Calculated properties

Ta5B6 on N-terminated diamond(001) was studied in DFT-r2SCAN, where its interfacial energy equals 3.12 J m⁻².

Within DFT-r2SCAN, GdSi on AlAs(001) is found to have an interfacial energy of 0.08 J m⁻².

WSi2 on N-terminated diamond(111) was studied in DFT-r2SCAN, where its interfacial energy equals 5.53 J m⁻².

LaPt5 on 3C-SiC(110) was studied in DFT-r2SCAN, where its interfacial energy equals 0.79 J m⁻².

Within DFT-r2SCAN, a Nb3Pt contact to ZnO(10-10) is found to have an interfacial energy of 0.87 J m⁻².

Within DFT-r2SCAN, an YAs contact to β-Ga2O3(-201) is found to have an interfacial energy of -0.59 J m⁻².

Within DFT-r2SCAN, a WGe2 contact to β-Ga2O3(100) is found to have an interfacial energy of 1.91 J m⁻².

a LaPd5 contact to H-terminated diamond(111) was studied in DFT-r2SCAN, where its interfacial energy equals -0.38 J m⁻².

CaSn3 on 3C-SiC(001) was studied in DFT-r2SCAN, where its interfacial energy equals 1.65 J m⁻².

a ZrC contact to Ge(001) was studied in DFT-r2SCAN, where its interfacial energy equals 0.56 J m⁻².

an ErH2 contact to Cd2SeTe(001) was studied in DFT-r2SCAN, where its interfacial energy equals -0.75 J m⁻².

Within DFT-r2SCAN, a TaC contact to SiGe(110) is found to have an interfacial energy of 1.09 J m⁻².

a Hf2Cu contact to AlGaSb2(001) was studied in DFT-r2SCAN, where its interfacial energy equals 0.06 J m⁻².

Y2Au on O-terminated diamond(001) was studied in DFT-r2SCAN, where its interfacial energy equals -5.36 J m⁻².

Within DFT-r2SCAN, Nb5Si3 on CdZnTe2(001) is found to have an interfacial energy of 1.21 J m⁻².

a Ti3Pd5 contact to GaP(001) was studied in DFT-r2SCAN, where its interfacial energy equals 0.16 J m⁻².